1. MgZnSSe (space group Cc): SG4 (remark: doubtful: it includes the strain energy of another functional's geometry) enthalpy of mixing ΔH_mix from the I4̄2d end members Mg₂SSe and Zn₂SSe 9.709 meV per atom